Computed values

## amorphous SrTiO3 on 4H-SiC
dielectric-dependent PBE0 results
remark: a learned potential made the glass
calculated insulator gap: 5.747 eV

## silicon/a-Hf<sub>0.7</sub>Lu<sub>0.3</sub>O<sub>1.85</sub> interface
r2SCAN with hybrid band edges results
remark: a learned potential made the glass; this method failed its lab check
electron barrier: 1.491 eV
hole barrier: 3.492 eV

## Na(110) on SrF2(111) (fluorite structure)
r2SCAN+rVV10 results
remark: this method failed a lab check: a work of adhesion's change between two substrates
work of separation: 0.27 J/m²
work of adhesion (at most twice the metal's surface energy): 0.27 J/m²
contact angle: 88 degrees

## barium zincate (01-12)/Mg<sub>2</sub>NF (001) heterojunction
r2SCAN+rVV10 with HSE06 band edges results
valence offset (film less substrate): -1.23 eV
conduction offset (film less substrate): -0.92 eV

## cadmium selenide (0001)–titanium aluminide interface
DFT (r2SCAN) results
interface energy: -0.17 J/m²

## rhodium (001)/Al-terminated Ti<sub>2</sub>AlC (0001) stack
r2SCAN+rVV10 results
spacing: 1.72 Å

## zinc silicon arsenide (101)/copper indium sulfide (101) heterojunction, coincidence cell 2
r2SCAN+rVV10 with dielectric-dependent hybrid r2SCAN band edges results
remark: this method missed its lab check
valence offset (film less substrate): 0.36 eV
conduction offset (film less substrate): 0.97 eV

## interface between crystalline IrOs and a-ZrO<sub>2</sub>, interfacial oxygen 2 nm⁻²
DFT (r2SCAN) results
remark: a learned potential made the glass; this method failed its lab check
effective work function: 5.035 eV